* (010) Ge1 O6 Te2 surface (P2$_1$/c, no. 14), 6.9 Å thick film: r²SCAN ionization potential 6.9 eV
* (010) Al6 As3 P2 Sb1 surface (Cm, no. 8), 6.1 Å thick film: PW91 ionization potential 5.3 eV
* (110) Al1 O4 Ta1 surface (C2/m, no. 12), 10.9 Å thick film: PBE ionization potential 7.0 eV
* (11-20) Mg1 N2 Si1 surface (R3m, no. 160), 6.2 Å thick film: PBE ionization potential 4.9 eV
* Janus SnSSe (P3m1), sheet, 2 layers: LDA (remark: doubtful) ionization potential 6.5 eV
* Cd1 Cl4 Mg1 (C2/m, no. 12), 2D sheet, 3-layer: PBE0 ionization potential 9.2 eV
* (001) rock salt KI surface, 14.0 Å thick film: HSE06@PBE ionization potential 6.4 eV [measured: KI (Fm-3m): ionisation energy 7.3 eV (photoemission threshold)]
* (001) Ge1 O4 Ti1 surface (I4$_1$/a, no. 88), 5.1 Å thick film: HSE06 ionization potential 8.6 eV